{"compound": "Cu2HgTiSe4", "space_group": "I-42m", "method": "PET-OMat-S (machine-learned potential)", "single-crystal elastic constant C44 [GPa]": 19.74, "Poisson's ratio from the Hill-averaged bulk and shear moduli": 0.382, "longitudinal wave speed cL in a polycrystal [km s⁻¹]": 3.630, "polycrystalline shear wave velocity [km s⁻¹]": 1.588, "θD from elastic constants [K]": 185.0}
{"compound": "AuB", "space_group": "P-3m1", "system": "on the lattice of PtB", "method": "HSE", "calculated bandgap energy [eV]": 0.0}
{"compound": "ZrAuAl", "space_group": "P6_3/mmc, No. 194", "system": "uniaxially strained by +3% along [11-20]", "method": "r²SCAN", "density of electronic states g(E) within roughly 0.2 eV on either side of the Fermi level [states/eV per atom]": 0.832, "total energy per atom referenced to zero strain [meV per atom]": 8.674, "uniaxial stress (tension positive) [GPa]": 3.645}
{"compound": "Ba3NiO4", "space_group": "R-3c, No. 167", "method": "HSE", "mean atomic volume [Å^3/atom]": 18}
{"compound": "BaBeSi", "space_group": "Pnma", "method": "r²SCAN", "K0 [GPa]": 41}
{"compound": "MnV4W", "space_group": "F-43m, No. 216", "method": "GGA-PBEsol", "total magnetic moment per atom [μB/atom]": 0.3}
{"compound": "Ca2Pd3Ag", "space_group": "R-3m", "method": "WC", "density of electronic states g(E) within roughly 0.2 eV on either side of the Fermi level [states/eV per atom]": 0.430}
{"compound": "RaPbSO6", "space_group": "P312, No. 149", "method": "PET-MAD-S 1.6 (machine-learned potential)", "single-crystal elastic constant C44 [GPa]": 47.89, "Poisson's ratio from the Hill-averaged bulk and shear moduli": 0.301, "longitudinal wave speed cL in a polycrystal [km s⁻¹]": 4.660, "polycrystalline shear wave velocity [km s⁻¹]": 2.486, "θD from elastic constants [K]": 334.7}
{"compound": "GaAl2N2Sb", "space_group": "P21", "method": "GGA-PBEsol", "electron band mass [m_0]": 0.25}
{"compound": "PdAlO2", "space_group": "R-3m, No. 166", "method": "r²SCAN", "formation energy from the elements [eV/atom]": -2.2}
{"compound": "LaLuO3", "space_group": "P6_3/mmc, No. 194", "method": "SevenNet-0+D3(BJ) (machine-learned potential)", "K0 [GPa]": 140}
{"compound": "Ag5BrI4", "space_group": "I4/mmm", "system": "-2% biaxial strain in the (110) plane", "method": "r²SCAN", "⟨ε∞⟩": 6.277, "directionally averaged long-wavelength refractive index": 2.506}
{"compound": "CuBTeSe", "space_group": "Cc, No. 9", "method": "PBE0", "lowest ω_opt(Γ) (< 0 if imaginary) [1/cm]": 71.54}
{"compound": "TiSnO4", "space_group": "I41/amd", "system": "on the lattice of HfSnO4", "method": "GGA-PBEsol", "calculated direct band gap [eV]": 2.208}
{"compound": "BeB2C2", "space_group": "Pnnm", "method": "PET-OMAD-S (machine-learned potential)", "formation energy from the elements [eV/atom]": 0.0}
{"compound": "L12 ZrIr3", "space_group": "Pm-3m", "method": "DFT-LDA", "density of electronic states g(E) within roughly 0.2 eV on either side of the Fermi level [states/eV per atom]": 0.667, "average band velocity magnitude at EF [10⁵ m/s]": 5.395}
{"compound": "CuZn2As2O8", "space_group": "P-1, No. 2", "method": "LDA+U", "maximum local spin moment [μ_B]": 0.686}
{"compound": "Cd4Mg2STe5", "space_group": "P3m1, No. 156", "method": "PET-OMat-S+D3(BJ) (machine-learned potential)", "remark": "without LO-TO splitting", "highest-frequency Γ mode without LO–TO splitting [1/cm]": 290}
{"compound": "CsLiHgTe2", "space_group": "I-4m2", "method": "PET-MAD-S 1.6 (machine-learned potential)", "mean atomic volume [Å^3/atom]": 34}
{"compound": "ZrIrPdAl", "space_group": "F-43m, No. 216", "method": "GGA-PBEsol", "lowest ω_opt(Γ) (< 0 if imaginary) [1/cm]": 89.06}
{"compound": "MgHgO2", "space_group": "R-3m, No. 166", "method": "MGGAC", "electron band mass [m_0]": 0.46}
{"compound": "Lu3RhNi2", "space_group": "P4/mmm, No. 123", "method": "AM05", "remark": "doubtful: it includes the strain energy of another functional's geometry", "formation energy from the elements [eV/atom]": -0.6}
{"compound": "La3YO8", "space_group": "Cm, No. 8", "method": "HSE", "formation energy from the elements [eV/atom]": -3.0}
{"compound": "KRb3Br2Cl2F4", "space_group": "Amm2, No. 38", "method": "SevenNet-l3i5 (machine-learned potential)", "mean atomic volume [Å^3/atom]": 28}